{"compound": "GePN₃", "space_group": "Amm2", "method": "DFT (LDA)", "calculated VBM–CBM gap [eV]": 0.4}
{"compound": "AgInS₂", "space_group": "Fdd2", "method": "revTPSS", "calculated VBM–CBM gap [eV]": 0.5, "measured": "AgInS2 (chalcopyrite, I-42d): band gap = 1.87 eV (300 K)"}
{"compound": "Ca₄NSbBr₂", "space_group": "I4̄m2", "method": "PBE0@PBE", "calculated VBM–CBM gap [eV]": 3.0}
{"compound": "GeSiO4", "space_group": "Fmmm", "method": "r²SCANh", "calculated VBM–CBM gap [eV]": 5.3}